Sr₃Au₂Ge₂ (C2/m)
functional: r2SCAN meta-GGA
resistivity times mean free path along worst axis: 78.8 ×10⁻¹⁶ Ω m²

Fe₄Co (I4/mmm)
functional: r2SCAN meta-GGA
colour CIELAB (L*): 78
colour CIELAB (a*): 1
colour CIELAB (b*): 2
colour CIELAB (C*): 2

CsKLiBi (R3m)
functional: r2SCAN+rVV10
energy of formation: -0.5 eV per atom

KFe2(HSeO3)(SeO3)3 (P2)
functional: HSE06 hybrid DFT
sizes of the largest moments within atomic spheres (Fe): 4.04 μB
sizes of the largest moments within atomic spheres (O): 0.11 μB

RbNpI₄ (P-1)
functional: r2SCAN+rVV10
site moments (Np): 3.83 μB

KAs₂F₇ (P2₁/c)
functional: r2SCAN+rVV10
hole mass (along b): 2.2 m_e

NdMn₃V₄O₁₂ (R-3)
functional: r2SCAN+U
electron density of states mass: 3.5 m_e
effective density of conduction states at 300 K: 1.6e+20 per cm³
distance to the next conduction band of its spin: 0.00 eV
distance to the conduction bottom of the other spin: 1.19 eV
hole mass: 7.9 m_e
hole density of states mass: 11 m_e

C₁₁H₁₃NO (P2₁)
functional: r2SCAN+rVV10
electron mass (along b): 4.5 m_e
electron mass (at 12° from a): 9.1 m_e
electron mass (at 12° from the normal to the ab plane): 41 m_e

DyMoB₄ (Pbam)
functional: r2SCAN meta-GGA
mean Bader charge (Dy): 1.67 e
mean Bader charge (Mo): 0.75 e
mean Bader charge (B): -0.61 e

Ba₆MgIn₅ (Cmmm)
functional: r2SCAN meta-GGA
volume: 39 Å³ per atom

Co₃PdTe₈ (C2/m)
functional: r2SCAN+rVV10
elastic constant (C44): 32.9 GPa
elastic constant (C55): 17.8 GPa
elastic constant (C66): 17.6 GPa
elastic constant (C15): -0.7 GPa
elastic constant (C25): 11.7 GPa
elastic constant (C35): -12.9 GPa

NbNi₈RhAl₂ (P4/mmm)
functional: r2SCAN meta-GGA
field gradient Vzz (Al): 0.00 ×10²¹ V/m²